DFT results

- tetragonal Sr$_{2}$AlO$_{4}$ (space group I4/mmm): r²SCAN visible light transmission (VLT) through a 10 nm film 89 %, hyperbolic bandwidth 0.07 eV, average imaginary part of the interband relative permittivity (800–2500 nm) 3.9
- BaOsH9 (space group P63/mmc): r²SCAN visible light transmission (VLT) through a 10 nm film 64 %, hyperbolic bandwidth 0.93 eV, average imaginary part of the interband relative permittivity (800–2500 nm) 3.7